Calculated properties

We ran PBEsol on AlIn2GaO6 in R3 and found that its bulk modulus K is 179 GPa.
Measurements on bulk C (diamond, Fd-3m) find a smallest direct gap of 7.3 eV (Γ25'v to Γ15c). We ran r2SCAN on a (111)-oriented surface of cubic diamond (C) (d$_{slab}$ = 16.4 Å, hydrogen termination) and found that its calculated E$_{g}$ (direct) is 3.037 eV.
We ran r2SCAN on HfMoN$_{2}$ in P3 and found that its electronic DOS in a window of about ±0.4 eV centered on the Fermi energy is 0.185 states/eV per atom.
When Ge$_{3}$Si in P3m1 is calculated with PBEsol, the volume is 22.1 Å³/atom.
When a (001)-oriented surface of B1 InN (9.3 Å slab) is calculated with LDA (remark: doubtful: it includes the strain energy of another functional's geometry), the specific surface energy is 1.09 J/m2.
We ran PBE on the (11-20) surface of Nb2CN in P3m1 (4.9 Å film) (remark: doubtful: it includes the strain energy of another functional's geometry) and found that its specific surface energy is 1.37 J/m2.
When fluorite-type PtAl2 in Fm-3m is calculated with rev-vdW-DF2, the electronic DOS in a window of about ±0.4 eV centered on the Fermi energy is 0.384 states/eV per atom.
We ran GFN1-xTB (tight binding) on SnPbGe$_{2}$Si$_{16}$ in Pm and found that its volume is 23.4 Å³/atom.